Q: What does HSE06 + spin-orbit coupling give for holes in AuInSe2 (space group I-42m)?
A: The thermopower S with 1e+18 carriers/cm³ at 300 K is 593 μV/K, the thermopower S with 1e+19 carriers/cm³ at 300 K is 395 μV/K, the thermopower S with 1e+20 carriers/cm³ at 300 K is 206 μV/K and the thermopower S with 1e+21 carriers/cm³ at 300 K is 72 μV/K.